A-type La2O3, strontium-nitrogen pair (Sr_{La}–N_{O}), charge +3, at a 4-fold site of O, C1 but nearly Cs symmetry; RPBE at r2SCAN's lattice; mean N–O distance (defect N to 2 O neighbours) 1.378 Å